Simulation summary

1. Si0.5Ge0.5(100)-(2×1):H (one H per dimer atom), etch step (*Ge)2(*SiH)Ge• + CF3I(g) → (*Ge)2(*SiH)GeI + CF3(g) (the dangling bond taking I from CF3I), 1.22 nm² surface cell: r²SCAN+rVV10 (remark: one random arrangement of the alloy) change in perpendicular dipole moment per cell from the starting surface to the end of the step (positive towards the vacuum, any evolved gas removed) -0.19 e Å
2. (101) surface of α-cristobalite SiO2 with 4.9 Q³ silanols per nm², reaction O-H* + Al(NMe2)3 → O-Al(NMe2)2* + HNMe2 (first ligand exchange), 1.63 nm² supercell: r²SCAN+rVV10 net change over the step in the simulation cell's out-of-plane dipole (positive outwards, initial surface to final surface, any gas-phase product removed) 0.52 e Å
3. Ge(110) with a single hydrogen atom chemisorbed on each first-layer germanium atom, etch step (*Ge)(*GeH)2Ge(OH) + H2O(g) + NH3(g) → (*GeH)2Ge(OH)2 + *GeH + NH3(g) (H2O breaking the Ge-Ge back bond, with NH3 as the proton's relay), 1.36 nm² surface cell: r²SCAN+rVV10 (remark: the saddle covers only a later part of the step) change in outward dipole moment per cell from the initial surface to the transition state 0.17 e Å, Hirshfeld charge at the saddle point on the O atom taking part in the reaction -0.32 e, Hirshfeld charge at the saddle point on the N atom taking part in the reaction -0.17 e
4. bare Si(100)-p(2×2) with asymmetric dimers, reaction SiH2Cl2 → SiH2Cl* + Cl* (dissociative adsorption), 1.18 nm² supercell: r²SCAN+rVV10 change in outward dipole moment per cell from the initial surface to the transition state -0.02 e Å, TS partial charge on the reacting Cl atom (Hirshfeld partitioning) 0.05 e, change in the supercell dipole normal to the surface (positive outward), products adsorbed vs. before the step -0.05 e Å
5. β-Si3N4(0001) (NH2: 6.0 nm⁻², NH: 6.0 nm⁻²), etch step (*N)2(*NH)Si(CH3) + HF(g) → (*N)2(*NH)SiF + CH4(g) (HF replacing CH3), 1.50 nm² surface cell: r²SCAN+rVV10 change in perpendicular dipole moment per cell from the starting surface to the end of the step (positive towards the vacuum, any evolved gas removed) -0.18 e Å
6. AlN(10-10), with one F on each top Al and one H on each top N, etch step *Al + *NH + HF(g) + HF(g) → *Al-F + *NH-H + HF(g) (HF splitting its H-F bond over Al and NH, with a second HF as the proton's relay), 0.93 nm² cell: r²SCAN+rVV10 (remark: the saddle covers only a later part of the step) change in outward dipole moment per cell from the initial surface to the transition state 0.11 e Å